amorphous InGaZnO4 with 6.9 OH per nm², Zn atom (in C2H5Zn; bonded to C, and to 2 O of the surface) of the adsorbed product of the step O-H* + ZnEt2 → O-ZnEt* + C2H6, coverage 0.86 per nm²; HSE06 ΔSCF on r2SCAN+rVV10 geometries (remark: its lab check passed, but had no case like this; one small patch, and a learned potential made the glass; the surface is metastable, as it has a lower form; its calibration, in a metal, may not carry over; the product may have lower forms); core-level Zn 2p3/2 binding energy (from the vacuum level of the adsorbate-free surface, calibrated to one measured line): 1026.95 eV